DFT results

According to GGA-PBE, AgTe2Se [I4/mmm, tetragonal] (remark: doubtful: the cell and its end members may not have kept one structure) has a formation energy referenced to the Im-3m phases of AgTe3 and AgSe3 of -28.27 meV atom⁻¹.